First-principles data

Mg₃ZnSe₄ (I4̄2m, tetragonal) by DFT-HSE06 → calculated band gap 3.3 eV
(112̄0)-oriented Co₂Pt₂Ni₃ surface (R3̄m, rhombohedral), 6.5 Å thick layer by r2SCAN+rVV10 → calculated band gap 0.0 eV